First-principles data

r²SCAN predicts that GdPdAl (space group Pnma) has a stiffness matrix element C44 of 57.9 GPa, a stiffness matrix element C55 of 24.9 GPa and a stiffness matrix element C66 of 28.5 GPa.
r²SCAN predicts that Ag6SiO4(SO4) (space group I41/amd) has a stiffness matrix element C11 of 104 GPa, a stiffness matrix element C12 of 71.9 GPa, a stiffness matrix element C13 of 75.8 GPa, a stiffness matrix element C33 of 120 GPa, a stiffness matrix element C44 of 29.9 GPa and a stiffness matrix element C66 of 25.9 GPa.
r²SCAN predicts that CsCu5Se3 (space group Pmma) has a stiffness matrix element C11 of 53.2 GPa, a stiffness matrix element C12 of 26.5 GPa, a stiffness matrix element C13 of 19.9 GPa, a stiffness matrix element C22 of 86.6 GPa, a stiffness matrix element C23 of 15.7 GPa and a stiffness matrix element C33 of 51.8 GPa.
r²SCAN gives La4GaAl3 (space group Pmm2) a stiffness matrix element C11 of 90.6 GPa, a stiffness matrix element C12 of 23.8 GPa, a stiffness matrix element C13 of 26.1 GPa, a stiffness matrix element C22 of 70.8 GPa, a stiffness matrix element C23 of 30.8 GPa and a stiffness matrix element C33 of 76.8 GPa.
r²SCAN gives alpha-BaAlF5 a stiffness matrix element C44 of 27.1 GPa, a stiffness matrix element C55 of 26.2 GPa and a stiffness matrix element C66 of 45.3 GPa.
r²SCAN gives CoC2N4H2 (space group Pnnm) a stiffness matrix element C44 of 11.0 GPa, a stiffness matrix element C55 of 2.7 GPa and a stiffness matrix element C66 of 56.6 GPa.
r²SCAN gives CaLa2Au3 (space group Cmmm) a stiffness matrix element C44 of 21.9 GPa, a stiffness matrix element C55 of 22.5 GPa and a stiffness matrix element C66 of 23.7 GPa.
r²SCAN+rVV10 predicts that C18H20N4NiO6 (space group P-1) has a stiffness matrix element C24 of -2.2 GPa, a stiffness matrix element C25 of 1.8 GPa, a stiffness matrix element C26 of 10.6 GPa, a stiffness matrix element C34 of -7.9 GPa, a stiffness matrix element C35 of -3.7 GPa and a stiffness matrix element C36 of -5.6 GPa.
r²SCAN gives Nb5Rh (space group Cmmm) a stiffness matrix element C44 of 54.2 GPa, a stiffness matrix element C55 of 42.7 GPa and a stiffness matrix element C66 of 97.6 GPa.
r²SCAN+U predicts that Na5Fe3F14 (space group P21/c) has a stiffness matrix element C11 of 87.0 GPa, a stiffness matrix element C12 of 10.4 GPa, a stiffness matrix element C13 of 29.3 GPa, a stiffness matrix element C22 of 90.2 GPa, a stiffness matrix element C23 of 32.4 GPa and a stiffness matrix element C33 of 66.9 GPa.
r²SCAN gives SrFeRhSi2 (space group I-4m2) a stiffness matrix element C11 of 192 GPa, a stiffness matrix element C12 of 54.7 GPa, a stiffness matrix element C13 of 45.0 GPa, a stiffness matrix element C33 of 87.0 GPa, a stiffness matrix element C44 of 75.7 GPa and a stiffness matrix element C66 of 67.3 GPa.
r²SCAN predicts that Mn24Fe5 (space group Fmm2) has a stiffness matrix element C44 of 38.4 GPa, a stiffness matrix element C55 of 44.3 GPa and a stiffness matrix element C66 of 69.6 GPa.
r²SCAN gives HfZn5 (space group Cmmm) a stiffness matrix element C44 of 54.8 GPa, a stiffness matrix element C55 of 55.0 GPa and a stiffness matrix element C66 of 75.5 GPa.
r²SCAN gives La6Mg2CoNi (space group I4/m) a stiffness matrix element C11 of 51.0 GPa, a stiffness matrix element C12 of 26.6 GPa, a stiffness matrix element C13 of 28.7 GPa, a stiffness matrix element C33 of 55.0 GPa, a stiffness matrix element C44 of 7.3 GPa and a stiffness matrix element C66 of 3.8 GPa.
r²SCAN+U gives Ca2ZnMnO5 (space group Cmc21) a stiffness matrix element C44 of 70.1 GPa, a stiffness matrix element C55 of 37.9 GPa and a stiffness matrix element C66 of 66.2 GPa.
r²SCAN gives Y2Pt4Ga5 (space group Fmmm) a stiffness matrix element C44 of 47.3 GPa, a stiffness matrix element C55 of 63.9 GPa and a stiffness matrix element C66 of 57.7 GPa.